Simulation summary

Q: What does harmonic transition-state theory on r2SCAN+rVV10//rev-vdW-DF2 give for the reaction RhCl(CO)2* → RhCl(CO)* + CO* on Al/Rh-terminated RhAl(110) precovered with 5.9 CH3 per nm² (1.01 nm² cell) (remark: the same calculation in rev-vdW-DF2 missed its lab check on clean surfaces' barriers; any barrier to entering the layer is left out; may be too fast, as any rise to the separated fragments isn't counted)?
A: The log₁₀ of the reaction probability per gas-surface collision at 300 °C, without blocking by the layer is 0.0.

Q: What does PBEsol give for the band of the Ge-Si stretch of SiH3 bonded to Ge (one mode per cell) at the reacting site before the step SiH3* → SiH* + H2(g) (at two bonded surface atoms (Ge-SiH3 and Ge-H)) on otherwise H-passivated (110) surface of Si (A_cell = 1.3 nm²) (remark: not checked against measurements; rough, from few k-points)?
A: The integrated IR absorption intensity per cell, summed over both in-plane polarisations is 1.0 km/mol.

Q: What does rev-vdW-DF2 give for SiCl3I adsorbed on Mo/Si-terminated tetragonal MoSi2(110) (remark: this method missed its lab check on binding energies)?
A: The harmonic-oscillator adsorption free energy at 10 Pa, 200 °C is -1.02 eV, the harmonic-oscillator adsorption free energy at 10 Pa, 300 °C is -0.77 eV and the harmonic-oscillator adsorption free energy at 10 Pa, 400 °C is -0.52 eV.

Task: estimate the PBEsol on HSE06 geometries result for a Be atom occupying an Al lattice site paired with a Sc atom occupying an Al lattice site (Be_Al–Sc_Al) in aluminum nitride (charge +1, spin 1, about C1 symmetry, nucleus: Al with 4 N at 1.87 to 1.90 Å, 1.89 Å from the atom with the most spin) (remark: not a gapped ground state in this method; the isotropic part lacks core polarization).
Answer: ²⁷Al isotropic hyperfine coupling constant -11.1 MHz and ²⁷Al dipolar hyperfine coupling b (A∥ = a_iso + 2b) 0.42 MHz